Calculated properties

Crystal	Space group	Case	Functional	Result
Mo2Pt3Ni	P-6m2	-	LDA	average volume per atom 14.1 Å³ per atom
TaSi2C3	P3m1	+2% uniaxial strain along [0001], other dimensions held	SCAN	N(E) within ~0.2 eV of EF 0.367 states/eV per atom
RbAgTiF6 (rubidium silver titanium fluoride)	P312, #149	-	SevenNet-l3i5+D3(BJ) (machine-learned potential)	arithmetic mean of the Voigt and Reuss shear moduli 7.61 GPa; Young's modulus (Voigt–Reuss–Hill average) 20.49 GPa; elastic tensor component C11 47.36 GPa; elastic tensor component C12 34.55 GPa; elastic tensor component C13 16.07 GPa; elastic tensor component C33 17.13 GPa
sodium lanthanum titanate (NaLaTi2O6)	C2/m, #12	-	SevenNet-0 (machine-learned potential)	arithmetic mean of the Voigt and Reuss shear moduli 31.20 GPa; Young's modulus (Voigt–Reuss–Hill average) 80.63 GPa; Hill-averaged Poisson ratio 0.292; longitudinal acoustic velocity (polycrystalline average) 5.427 km/s; polycrystalline transverse sound velocity 2.942 km/s; θD from the mean sound velocity 385.6 K